WMoO6 (No. 38), uniaxial strain ε = +3% along [010]
functional: DFT-PBE
remark: doubtful
directional harmonic mean hole mass ⟨1/m_h*⟩⁻¹: 1.728 m₀